At the TPSS level, Ge5C [Imm2, No. 44] shows a theoretical band gap of 0.00 eV.
At the LDA level, WTeO3Se3 [Cmm2] (at 1 GPa) shows a density of states within about 0.2 eV of the Fermi level of 0.614 states/eV per atom.
According to PBE, Pu2C3-type dilanthanum tricarbide (-1.6% equibiaxial strain in (001)) has a theoretical band gap of 0.00 eV. When unstrained La2C3 (I-43d) is measured, the band gap is 0 eV (a metal, no gap).
According to PBEsol, CdHgSe2 [R3m] has a density of 6.830 g/cm³, a mean distance to the nearest neighbour of 2.646 Å, a lattice constant a of 4.330 Å, a lattice constant c of 21.15 Å and a mean distance from the Se site to its 4 nearest neighbours of 2.649 Å.
According to PBEsol, a 2D sheet of ZrTe2O8 (using the ZrMo2O8 cell parameters) has an electron affinity of 6.38 eV.
At the GFN1-xTB (tight binding) level, Mo3WS4Se4 [P3m1, No. 156] (+2% equibiaxial strain in (0001)) (remark: doubtful: it relaxed to a cell whose proportions differ from the given one's by over 8%) shows a volume of 19.2 Å³/atom.
At the SCAN level, TiHfPb2O6 [P4mm, No. 99] (+1% equibiaxial strain in (001)) shows a volume of 13.4 Å³/atom.
At the PBEsol level, BiLiCs2Br6 [Fm-3m, No. 225] (+1% [111] uniaxial strain) shows a volume of 33.9 Å³/atom.